Computed values

## Cs2MgCrBr6 (C2/m)
r2SCAN+U+rVV10 results
net magnetization: 0.4 μB/atom

## Mg4Ir2AlSi (P-6m2)
DFT (r2SCAN) results
remark: metallic, and in good metals electrons carry most of the heat
K/μ: 1.82
longitudinal sound velocity vL: 5.34 km s⁻¹
transverse elastic wave velocity vt: 3.01 km s⁻¹
average elastic wave velocity vm: 3.35 km s⁻¹
T_Debye: 387 K
κL,min: 0.95 W/m·K